Computed values

r2SCAN+rVV10 predicts that Al2CuISe3 (Cm) has an avg. Bader charge (Cu) of 0.41 e, an avg. Bader charge (Al) of 2.20 e, an avg. Bader charge (Se) of -1.39 e and an avg. Bader charge (I) of -0.65 e. r²SCAN predicts that CaPd2Y (P4/mmm) has an ε″ (interband, 0.5 eV) of 24, an ε″ (interband, 0.75 eV) of 15, an ε″ (interband, 1 eV) of 25, an ε″ (interband, 1.25 eV) of 26, an ε″ (interband, 1.5 eV) of 19 and an ε″ (interband, 2 eV) of 7.0.